Calculated properties

Calculations on trigonal Zn$_5$HgS$_5$Se in P3m1, no. 156 with HSE06 hybrid DFT yield a calculated E$_{gap}$ of 2.11 eV.